DFT results

Fe5Co2Ni (I4/mmm), neutral Co-on-Fe antisite (next to 8 Fe), 32-atom cell / PBEsol / mean outward shift of the defect site's first shell of neighbours -0.001 Å / largest shift of a host atom 0.004 Å